According to r2SCAN, an O atom (bonded to 1 In and 2 Ga; 2.60 Å from the defect) at an O vacancy (charge 0; the missing O was bonded to 1 In and 2 Ga; nearest metals Ga at 1.4 Å, Ga at 1.7 Å, In at 2.3 Å, Ga at 3.5 Å and Zn at 3.6 Å) in a-InGaZnO (In:Ga:Zn = 2:3:1) (remark: such values missed their lab check; a learned potential made the glass) has a ¹⁷O quadrupole coupling C_Q (eQV_zz/h) of 5.67 MHz and an asymmetry parameter η of the electric field gradient tensor of 0.52.
According to r2SCAN, an O atom (bonded to 2 Ga and 1 Zn; 2.89 Å from the defect) at interstitial H (charge +1; as a hydroxyl; nearest metals Ga at 2.3 Å, Zn at 2.6 Å, Zn at 2.7 Å, Ga at 2.9 Å and In at 3.1 Å) in amorphous InGaZnO4 of low density (5.53 g/cm³) (remark: such values missed their lab check; a learned potential made the glass) has a ¹⁷O quadrupole coupling C_Q (eQV_zz/h) of 5.22 MHz and an asymmetry parameter η of the electric field gradient tensor of 0.38.
At the r2SCAN level, an O atom (bonded to 2 In and 1 Zn at 1.88 to 2.07 Å) in a-InGaZnO (In:Ga:Zn = 2:1:1) (defect-free, quenched sample 5) (remark: such values missed their lab check; a learned potential made the glass) shows a ¹⁷O quadrupole coupling C_Q (eQV_zz/h) of 4.69 MHz and an asymmetry parameter η of the electric field gradient tensor of 0.34.
At the LAK on r²SCAN geometries level, an O atom (bonded to 4 In; 2.75 Å from the defect) at interstitial H (charge -1; as H on metal; nearest metals In at 2.0 Å, In at 2.0 Å, In at 2.8 Å, In at 2.9 Å and In at 3.0 Å) in amorphous In-Ga-Zn oxide (In:Ga:Zn = 3:1:1) (remark: such values missed their lab check; a learned potential made the glass; usually not the lowest form at this charge; includes a lasting rearrangement of the glass) shows a ¹⁷O quadrupole coupling C_Q (eQV_zz/h) of 1.92 MHz.
At the HSE06 on r²SCAN geometries level, an O atom (bonded to 1 Ga and 2 Zn at 1.84 to 2.02 Å) in a-InGaZnO (In:Ga:Zn = 1:1:4) (defect-free, quenched sample 1) (remark: such values missed their lab check; a learned potential made the glass) shows a ¹⁷O quadrupole coupling C_Q (eQV_zz/h) of 3.77 MHz.
According to LAK on r²SCAN geometries, an O atom (bonded to 3 In at 2.08 to 2.09 Å) in a-InGaZnO (In:Ga:Zn = 2:2:1) (defect-free, quenched sample 2) (remark: such values missed their lab check; a learned potential made the glass) has a ¹⁷O quadrupole coupling C_Q (eQV_zz/h) of 5.24 MHz.
According to LAK on r²SCAN geometries, an O atom (bonded to 3 In and 1 Ga at 1.92 to 2.45 Å) in amorphous In-Ga-Zn oxide (In:Ga:Zn = 2:1:2) (defect-free, quenched sample 1) (remark: such values missed their lab check; a learned potential made the glass) has a ¹⁷O quadrupole coupling C_Q (eQV_zz/h) of 3.03 MHz.
According to r²SCAN with semicore states, an O atom (bonded to 2 Ga and 1 Zn at 1.84 to 1.96 Å) in a-InGaZnO (In:Ga:Zn = 1:3:2) (defect-free, quenched sample 4) (remark: such values missed their lab check; a learned potential made the glass) has a ¹⁷O quadrupole coupling C_Q (eQV_zz/h) of 5.69 MHz.
According to HSE06 on r²SCAN geometries, an O atom (bonded to 3 In and 1 Zn at 1.97 to 2.31 Å) in a-InGaZnO (In:Ga:Zn = 1:1:2) (defect-free, quenched sample 5) (remark: such values missed their lab check; a learned potential made the glass) has a ¹⁷O quadrupole coupling C_Q (eQV_zz/h) of -2.25 MHz.
At the LAK on r²SCAN geometries level, an O atom (bonded to 1 In, 1 Ga and 1 Zn; to 1 In, 1 Ga and 2 Zn without the defect; 1.51 Å from the defect) at interstitial H (charge +1; as a hydroxyl; nearest metals Zn at 2.3 Å, In at 2.4 Å, Ga at 2.5 Å, Zn at 2.7 Å and In at 3.0 Å) in a-InGaZnO (In:Ga:Zn = 4:2:3) (remark: such values missed their lab check; a learned potential made the glass; includes a lasting rearrangement of the glass; the sign means little, as η is near 1) shows a ¹⁷O quadrupole coupling C_Q (eQV_zz/h) of 2.71 MHz.
At the LAK on r²SCAN geometries level, an O atom (bonded to 1 In and 3 Ga; to 1 In and 2 Ga without the defect; 2.07 Å from the defect) at an O vacancy holding one H (charge -1; as H on metal; the missing O was bonded to 3 Ga; nearest metals Ga at 2.1 Å, Ga at 2.2 Å, Ga at 2.3 Å, Ga at 3.1 Å and Ga at 3.7 Å) in a-InGaO (In:Ga = 1:5) (remark: such values missed their lab check; a learned potential made the glass; metals trap two of the electrons, and in HSE06 such forms are almost never as stable as charge +1; includes a lasting rearrangement of the glass; the sign means little, as η is near 1) shows a ¹⁷O quadrupole coupling C_Q (eQV_zz/h) of -1.73 MHz.
At the HSE06 on r²SCAN geometries level, an O atom (bonded to 1 In and 3 Zn; 3.92 Å from the defect) at an O vacancy holding two H (charge +2; as one H on metal and a hydroxyl; the missing O was bonded to 1 Ga and 3 Zn; nearest metals Ga at 1.8 Å, Zn at 2.1 Å, Zn at 2.3 Å, Zn at 2.8 Å and Zn at 3.3 Å) in a-InGaZnO (In:Ga:Zn = 1:3:6) (remark: such values missed their lab check; a learned potential made the glass; the structure isn't a minimum in HSE06) shows a ¹⁷O quadrupole coupling C_Q (eQV_zz/h) of 2.77 MHz.